Task: estimate the r²SCAN result for a sheet of Mn2SbPSe6 (remark: not the ground state).
Answer: calculated energy gap 0.0 eV

Q: What does LDA (VWN) give for tetragonal Mg₂RbAsSe (I-4m2, #119)?
A: The calculated energy gap is 0.5 eV.

Q: What does HSE06 give for MgZn7O8 (Pm)?
A: The calculated energy gap is 2.7 eV.

Q: What does HSE06@PBE give for trigonal Al₃AsSb₂ (P3m1, #156) (+3% shear, axes [0001] and [1-100])?
A: The calculated energy gap is 1.0 eV.